Simulation summary

| formula | space group | system | functional | remark | result |
|---|---|---|---|---|---|
| intermetallic LaY2Pd9 | #123 | neutral Va_Pd (site 1 of 4), 24-atom cell | DFT (PBEsol) | - | density of states N(E) averaged over approximately EF ± 0.4 eV 0.466 states/eV per atom |
| La5Ru2Au | Fmmm | Ni substituting for Ru, 1 in 8 | r2SCAN meta-GGA | - | density of states N(E) averaged over approximately EF ± 0.4 eV 0.931 states/eV per atom |
| Nb10Si6C | P-31m | - | r2SCAN meta-GGA | - | density of states N(E) averaged over approximately EF ± 0.4 eV 0.448 states/eV per atom |
| Y8Ge5Sn | #82 | As_Ge (site 1 of 2), 1 in 10 | DFT-LDA | - | density of states N(E) averaged over approximately EF ± 0.4 eV 0.553 states/eV per atom |
| intermetallic Ti6PtIn | #200 | - | BEEF-vdW | - | density of states N(E) averaged over approximately EF ± 0.4 eV 1.272 states/eV per atom |
| intermetallic LuCuIn | #157 | Zr_Lu, 1 in 9 | DFT-LDA | - | density of states N(E) averaged over approximately EF ± 0.4 eV 0.433 states/eV per atom |
| Ta2MoSe4Te2 | P3m1 | neutral Se vacancy (site 1 of 4), 36-atom cell | HSE06 hybrid DFT | doubtful: the cells may differ in a second way, such as a distortion that only some of them made, so their differences needn't come from the stated change | density of states N(E) averaged over approximately EF ± 0.4 eV 0.309 states/eV per atom |
| U2O2Te | #139 | neutral Te_i, 25-atom cell | DFT (PBEsol) | doubtful | density of states N(E) averaged over approximately EF ± 0.4 eV 1.929 states/eV per atom; spin polarization near the Fermi level 83.73 % |